Simulation summary

Mg3TiRh4 (No. 123) was studied in PET-OMAD-S (machine-learned potential), where its min. optical phonon freq. at Γ (imag. as negative) equals 124.6 cm⁻¹. Within PET-OMat-S (machine-learned potential), NiAg2CuSn2 (Immm) is found to have a min. optical phonon freq. at Γ (imag. as negative) of 59.82 cm⁻¹. Within PET-OMat-S (machine-learned potential), MoP (molybdenum phosphide) (No. 194) (+2% biaxial strain in the (0001) plane) is found to have a min. optical phonon freq. at Γ (imag. as negative) of 155.9 cm⁻¹. Within MACE-MPA-0 (machine-learned potential), CrRuFeAl (No. 216) is found to have a min. optical phonon freq. at Γ (imag. as negative) of 136.9 cm⁻¹. Ba2HgAsBi (Cmc21) was studied in MACE-MPA-0 (machine-learned potential), where its min. optical phonon freq. at Γ (imag. as negative) equals 32.32 cm⁻¹. Within DFT (r2SCAN), Ca2Sb2O7 (calcium pyroantimonate) (No. 4) is found to have a min. optical phonon freq. at Γ (imag. as negative) of 50.08 cm⁻¹. Within PET-OMat-S (machine-learned potential), ZnNi5 (No. 189) is found to have a min. optical phonon freq. at Γ (imag. as negative) of 126.8 cm⁻¹. MgHg2S2Se (No. 107) was studied in PET-OMAD-S (machine-learned potential), where its min. optical phonon freq. at Γ (imag. as negative) equals 32.52 cm⁻¹.